Calculated properties

Sr2VPO7 (space group Cm), point defect La_Sr, 1/6 substitution / PBEsol / net spin moment of the cell: 1 μB / largest spin moment on one atom: 0.272 μB
LaYTiO5 (space group P1), neutral Ti vacancy, 32-atom cell / r2SCAN+rVV10 / net spin moment of the cell: 4 μB / largest spin moment on one atom: 1.178 μB
InAlS3, point defect P_S (site 1 of 3) in a sheet, 1/24 substitution / GAM / net spin moment of the cell: 1 μB / largest spin moment on one atom: 0.410 μB
ZnTa2N4 (space group I41/amd), point defect Li_Zn, 1/4 substitution / HSE06 (remark: doubtful) / net spin moment of the cell: 0.250 μB / largest spin moment on one atom: 0.030 μB
Bi2Se3O10 (space group C2/c), point defect Mg_Bi, 1/4 substitution / OFR2 / net spin moment of the cell: 1 μB / largest spin moment on one atom: 0.214 μB
K2NaTiOF5 (space group I4mm), neutral K vacancy, 30-atom cell / PBEsol / net spin moment of the cell: 1 μB / largest spin moment on one atom: 0.382 μB
cubic pyrochlore Ca2Nb2O7, point defect Cr_Nb, 1/8 substitution / PBEsol / net spin moment of the cell: 1 μB / largest spin moment on one atom: 1.032 μB
ordered In0.5Al0.5N (space group Pmn21), neutral point defect N_i, calculated in a cell of 32 atoms / LDA / net spin moment of the cell: 1 μB / largest spin moment on one atom: 0.588 μB